{"formula": "low-density amorphous structure of InGaZnO4 at 4.75 grams per cubic centimetre", "case": "Zn atom (neighbours O at 2.01, 2.04, 2.10 and 2.10 Å; H at 1.84 and 2.00 Å; nearest metal In at 2.97 Å; 1.84 Å from the defect) at an O vacancy holding two H (charge 0; as two H on metals; the missing O was bonded to 2 In, 1 Ga and 1 Zn; nearest metals Zn at 2.0 Å, Ga at 2.4 Å, In at 2.5 Å, In at 2.5 Å and Ga at 3.3 Å)", "xc": "LAK ΔSCF on r2SCAN geometries", "remark": "not checked against measurements; a learned potential made the glass", "zinc 2p core-level binding energy minus its mean value in the film without defects [eV]": -0.13}